Computed values

crystal & symmetry & system & theory & remark & result \\
\hline
reaction 5 Ni(EtCp)2(g) + 3 AlI3(g) → Ni5Al3(s) + 10 cyclo[C(CHCH3)CHCHCHCH](g) + 5 H2(g) + 9/2 I2(g) & - & - & optB88-vdW//rev-vdW-DF2 & this method missed its lab check, putting depositions too far uphill & electronic reaction energy 10.96 eV; reaction free energy with each gas at 1 bar (200 °C) 1.90 eV; reaction free energy with each gas at 1 bar (300 °C) 0.32 eV; reaction free energy with each gas at 1 bar (400 °C) -1.26 eV \\
rutile TiO$_{2}$–GeO$_{2}$ with (110) superlattice ordering & - & 1 and 1 cation planes in turn, stress-free, space group Pmm2, the ideal rutile cell's axes a ≤ b & PBEsol & the same calculation in r2SCAN+rVV10 missed its lab check; functionals disagree on whether it's polar; the cell is polar, so this may be a frozen ferroelectric's response; undoped rutile TiO2 comes out much too soft & soft-mode frequency along a 98 cm-1; soft-mode frequency along b 98 cm-1; soft-mode frequency along c 87 cm-1; soft-mode share of the ionic permittivity along a 0.16; soft-mode share of the ionic permittivity along b 0.16; soft-mode share of the ionic permittivity along c 0.53 \\
Si(OH)$_{3}$-CH$_{3}$ + H$_{2}$SO$_{5}$ reaction in water (Si–C bond oxidation, low-k OSG cluster model) & - & nonconcerted oxidation, 3 additional explicit H₂O, 1 M preformed etchant complex & ωB97M-V/SMD//B3LYP-D4 & this method missed its lab check & Gibbs energy of the reactant complex relative to the separated reactants (25 °C) 12.5 kJ/mol; Gibbs energy of the first transition state relative to the separated reactants (Si-O forms and 2 H transfers, 25 °C) 73.9 kJ/mol; Gibbs energy of the intermediate relative to the separated reactants (adduct, 25 °C) 59.6 kJ/mol; Gibbs energy of the product complex relative to the separated reactants (25 °C) -331.1 kJ/mol \\
molybdenum & - & migration of the Pt$_{\mathrm{Mo}}$–Va$_{\mathrm{Mo}}$ pair, path: the lowest for long-range travel & PBEsol & a rival form or path lies close; this method missed its lab check & migration barrier at a hydrostatic volume change of -1.5% 1.347 eV; migration barrier at a hydrostatic volume change of +1.5% 1.333 eV; migration barrier at -2% biaxial strain in the (110) plane in the most favourable orientation 1.295 eV; migration barrier at +2% biaxial strain in the (110) plane in the most favourable orientation 1.209 eV; migration barrier at -1% strain under uniaxial stress along [100] in the most favourable orientation 1.311 eV; migration barrier at +1% strain under uniaxial stress along [100] in the most favourable orientation 1.286 eV \\
isolated neutral He–Y atom pair & - & lowest-energy electronic state found & scalar-relativistic r²SCAN & - & highest occupied orbital energy (0.07 Å apart) -4.21 eV; highest occupied orbital energy (0.1 Å apart) -4.03 eV; highest occupied orbital energy (0.125 Å apart) -3.94 eV; highest occupied orbital energy (0.15 Å apart) -4.06 eV; highest occupied orbital energy (0.2 Å apart) -3.91 eV; highest occupied orbital energy (0.25 Å apart) -3.90 eV \\
clean Ru(0001) & - & (benzene)(1,3-cyclohexadiene)ruthenium adsorbed on a full inhibitor layer of acetylacetone (enol) (bound by Hacac → C5H7O2* + ½ H2; 2.5 per nm²), less one molecule per cell,, 1.57 nm² supercell, gas pressure 10 Pa & transition-state theory on rev-vdW-DF2//r²SCAN+rVV10 & not checked against measurements; with estimated vibrations & log10 of the equilibrium fractional coverage by the intact molecule, ignoring reactions (250 °C) -7.4 \\
titanium disilicide & No. 70 & F trapped at a vacancy of Si, F adjacent to 2 Ti and 1 Si & r²SCAN & - & shortest F-Ti distance 2.06 Å; shortest F-Si distance 2.66 Å; distance of F from the nearest ideal Si site (a vacated one) 0.50 Å \\
4H-SiC & P63mc & Mg on Si's site, 4H polytype, charge -1, spin 1/2, on the quasi-cubic site of Si, about Cs symmetry, nucleus: Si with 4 C at 1.85 to 1.89 Å, 1.85 Å from the atom with the most spin, mean of 2 alike & DD-PBE0 on HSE06 geometries & - & net spin on the atom (in its Voronoi cell) 0.004 electrons \\
clean (010) face of orthorhombic NiSi (Pnma, shortest axis b) & - & O atom (bonded to C; one of 4 alike) of intact adsorbed Mo(CO)6, surface coverage 0.89 nm⁻² & r²SCAN ΔSCF on r²SCAN+rVV10 geometries & its lab check passed, but had no case like this; the thin slab distorts; the surface is metastable, as it has a lower form; at best metastable, as a reacted form is lower; a bond of the surface opens & core-level O 1s binding energy (from the Fermi level, calibrated to one measured line) 532.72 eV \\
gas-phase dissociation PCl2(NEtMe)⁻ → PCl(NEtMe) + Cl⁻ & - & - & ωB97M-V//ωB97X-D3(BJ) & not checked against measurements & dissociation energy at 0 K 0.74 eV \\
amorphous In-Zn oxide (In:Zn = 1:1) & - & In atom (bonded to 5 O at 2.02 to 2.30 Å) (the higher in coupling of 2 such), defect-free, quenched sample 1 & r²SCAN & such values missed their lab check, which had only other elements; a learned potential made the glass & quadrupole coupling C_Q of ¹¹⁵In -180 MHz; field-gradient asymmetry η 0.63 \\
shorted FeCAP made of (001)-oriented Pca21 ZrO$_{2}$ and (111)-oriented, titanium-terminated TiN electrodes & - & 6 cation planes thick, rock-salt TiN strained to fit the film, abrupt single-domain model, polarization counted from cubic fluorite, at the interface that the polarization points away from & r²SCAN+rVV10 & not checked against measurements & areal density of contacts from the film's O to the electrode's Ti 22.5 per nm²; shortest length of contacts from the film's O to the electrode's Ti 2.07 Å; mean length of contacts from the film's O to the electrode's Ti 2.15 Å; areal density of contacts from the film's Zr to the electrode's Ti 26.3 per nm²; shortest length of contacts from the film's Zr to the electrode's Ti 2.90 Å; mean length of contacts from the film's Zr to the electrode's Ti 3.44 Å \\
amorphous phase of GeS$_{2}$ & - & reaction Ge-S + H2O → Ge-OH + H-S of one molecule with one Ge-S bond, transition state for attack on a representative 2.22 Å Ge–S bond, attacked Ge coordinated by 4 S, leaving S by 2 Ge at 100° to that bond & r²SCAN+rVV10 & a learned potential made the glass; a higher saddle may lie on the way & Bader charge of the attacked Ge 1.60 e; Bader charge of the leaving S -0.86 e; Bader charge of the molecule's O -1.28 e; Bader charge of the transferred H 0.64 e \\
bare Cu(111) & - & (cyclopentadienyl)tris(dimethylamido)hafnium adsorbed on a full inhibitor layer of iodoethane (bound by EtI → C2H5* + I*; 2.7 per nm²), less one molecule per cell,, 1.48 nm² cell & rev-vdW-DF2//r²SCAN+rVV10 & not checked against measurements & molecular adsorption energy (negative if bound) -0.95 eV \\
a stack of amorphous Al2O3 on monolayer WSe2 & - & interface 1 & HISS & one small model of the interface; the same calculation in HSE06 missed its lab check & valence band offset (VBM of monolayer WSe2 less that of amorphous Al2O3) 3.01 eV; conduction band offset (CBM of amorphous Al2O3 less that of monolayer WSe2) 1.68 eV \\
transition state (TS) for gas-phase formation of Hf(OB(OSiH$_{3}$)$_{2}$)I3 and HI from HfI$_{4}$ and B(OH)(OSiH$_{3}$)$_{2}$ & - & singlet path; second reactant: a molecular model of boron's hydroxyl; surface modeled: silica & ωB97X-D3(BJ) & another of the model's groups binds in the highest saddle, which may lie too low & Hf-I distance (breaking bond) 3.04 Å; Hf-I Mayer bond order (breaking bond) 0.52; H-O distance (breaking bond) 1.46 Å; H-O Mayer bond order (breaking bond) 0.18; Hf-O distance (forming bond) 2.14 Å; Hf-O Mayer bond order (forming bond) 0.66 \\
the gas-phase reaction Ga(CF3)Cl2 → GaCl2 + CF3 & - & - & ωB97M(2)//PBE0-D3(BJ) & not checked against measurements & bond dissociation enthalpy at 298 K 281.9 kJ/mol \\
gas-phase ligand exchange Pt(CH3)2(cod) + SiH2Cl2 → Pt(CH3)(cod)Cl + SiH2ClCH3 & - & cod: 1,5-cyclooctadiene & ωB97X-D3(BJ) & - & Pt-Cl distance (new bond in the first product) 2.31 Å; Pt-Cl Mayer bond order (new bond in the first product) 0.78; Hirshfeld charge on the Pt in the first product 0.39 e; Si-C distance (new bond in the second product) 1.86 Å; Si-C Mayer bond order (new bond in the second product) 1.13; Hirshfeld charge on the Si in the second product 0.35 e \\
gas-phase dissociative electron attachment e⁻ + InMe(NMe3) → InMe⁻ + NMe3 & - & - & ωB97M-V//ωB97X-D3(BJ) & not checked against measurements & thermochemical threshold energy at 0 K 0.36 eV \\
silicon & - & complex of a substitutional selenium atom and a substitutional selenium atom, net magnetization 1 μB (q = +1), 0 μB (q = 0) & HSE06 & depends on the cell's size; such values missed their lab check & emission width at 0 K (electron capture at charge +1) 0.04 eV; emission width at 0 K (hole capture at charge 0) 0.05 eV \\
rutile tin dioxide & - & silicon-for-tin substitution, uncharged & PBEsol & - & distance from Si to O (the 4 nearest O) 1.86 Å; stretching force constant between Si and O (the 4 nearest O) 1.9 eV/Å²; distance from Si to O (the 5th to 6th nearest O) 1.89 Å; stretching force constant between Si and O (the 5th to 6th nearest O) 0.2 eV/Å² \\
AlRe$_{2}$ & No. 139 & Al on Re's site paired with one Re vacancy & RPBE + transition-state theory with r²SCAN vibrations & the same calculation in r2SCAN missed its lab check on diffusion in compounds & log10 of the defect's own diffusion coefficient in cm²/s at 300 °C (in the basal plane) -21.5 \\
neutral In–P bond hydrolysis in In(OH)$_{2}$(H$_{2}$O)–PH$_{2}$ (InP cluster model) in water & - & 1 further explicit water, in pure water, hydrolysis & ωB97M-V/C-PCM//B3LYP-D4 & this method missed its lab check; includes the metal's uptake of water; the metal may hold too few waters & Gibbs energy of the reactant complex relative to the separated reactants (25 °C) -5.4 kJ/mol; Gibbs energy of the first transition state relative to the separated reactants (3 H transfers, 25 °C) 93.5 kJ/mol; Gibbs energy of the intermediate relative to the separated reactants (with the bond whole and no new group other than water on the metal, 25 °C) 32.5 kJ/mol; Gibbs energy of the product complex relative to the separated reactants (25 °C) 45.6 kJ/mol \\
bare α-Al$_{2}$O$_{3}$(0001) slab & - & ordered monolayer of the thiol C2H6S (R-SH → RS* + H*, R = ethyl, H* on a surface anion) & optB88-vdW on rev-vdW-DF2 geometries & this kind of calculation missed its lab check & packing density with the lowest energy per molecule (out of 2.56, 3.41 and 5.11) 2.56 molecules/nm² \\